According to r2SCAN+rVV10, a C atom (bonded to 2 O and C, and to Si of the surface) of intact adsorbed CF3COOH on bare (100)-oriented silicon surface with asymmetric dimers in a primitive (2×2) pattern (coverage = 0.85/nm2) (remark: at best metastable, as a reacted form is lower) has a smallest bonded C–O distance of 1.39 Å, a C-O bond length (max) of 1.42 Å, a bond distance R(C–C) of 1.53 Å, an adsorbate–surface C–Si bond length of 1.99 Å and a vertical offset Δz from the highest non-H atom of the pre-adsorption surface of 1.4 Å.
According to r2SCAN+rVV10, a C atom (in C3H5O2; bonded to 2 O and C) of reacted EtCOOH (split into C3H5O2 (on Si) and H (on O)) on SiO₂ (amorphous, dried, strained and exposed Si, free OH: 1.4/nm²) (coverage = 0.69/nm2) (remark: one small patch, and a learned potential made the glass; the surface is metastable, as it has a lower form; other products may be lower) has a smallest bonded C–O distance of 1.21 Å, a C-O bond length (max) of 1.36 Å, a bond distance R(C–C) of 1.50 Å and a vertical offset Δz from the highest non-H atom of the pre-adsorption surface of 1.0 Å.
According to r2SCAN+rVV10, a C atom (bonded to 2 O and C) of intact adsorbed acetic acid on bare TiN(100) (coverage 0.86 per nm²) has a smallest bonded C–O distance of 1.24 Å, a C-O bond length (max) of 1.31 Å, a bond distance R(C–C) of 1.49 Å and a vertical offset Δz from the highest non-H atom of the pre-adsorption surface of 3.0 Å.
According to r2SCAN+rVV10, a C atom (bonded to 2 O and C) of intact adsorbed acetic acid on bare InP(110) (coverage 0.68 per nm²) has a smallest bonded C–O distance of 1.23 Å, a C-O bond length (max) of 1.31 Å, a bond distance R(C–C) of 1.49 Å and a vertical offset Δz from the highest non-H atom of the pre-adsorption surface of 2.0 Å.
According to r2SCAN+rVV10, a C atom (bonded to 2 O, and to O of the surface) of intact adsorbed CO2 on OH-terminated amorphous InGaZnO₄ (6.9 OH nm⁻²) (coverage = 0.86/nm2) (remark: one small patch, and a learned potential made the glass; the surface is metastable, as it has a lower form; at best metastable, as a reacted form is lower; a bond of the surface opens) has a smallest bonded C–O distance of 1.22 Å, a C-O bond length (max) of 1.30 Å, an adsorbate–surface C–O bond length of 1.38 Å and a vertical offset Δz from the highest non-H atom of the pre-adsorption surface of 0.6 Å.
According to r2SCAN+rVV10, a C atom (bonded to 2 O and C, and to Ni of the surface) of intact adsorbed CF3COOH on NiAl(110) (clean surface) (coverage = 1.08/nm2) has a smallest bonded C–O distance of 1.35 Å, a C-O bond length (max) of 1.56 Å, a bond distance R(C–C) of 1.53 Å, an adsorbate–surface C–Ni bond length of 1.96 Å and a vertical offset Δz from the highest non-H atom of the pre-adsorption surface of 1.7 Å.
At the r2SCAN+rVV10 level, a C atom (in C2H3O2; bonded to 2 O and C) of reacted acetic acid (split into C2H3O2 (on Hf) and H (on O)) on hydroxylated m-HfO₂(1̄11) with terminal and bridging OH coverages of 2.3 and 2.3 nm⁻² (coverage = 0.76/nm2) (remark: other products may be lower) shows a smallest bonded C–O distance of 1.25 Å, a C-O bond length (max) of 1.28 Å, a bond distance R(C–C) of 1.50 Å and a vertical offset Δz from the highest non-H atom of the pre-adsorption surface of 0.8 Å.
According to r2SCAN+rVV10, a C atom (bonded to 2 O and C) of intact adsorbed CF3COOH on bare (111)-oriented copper surface (coverage = 1.14/nm2) has a smallest bonded C–O distance of 1.22 Å, a C-O bond length (max) of 1.30 Å, a bond distance R(C–C) of 1.54 Å and a vertical offset Δz from the highest non-H atom of the pre-adsorption surface of 3.1 Å.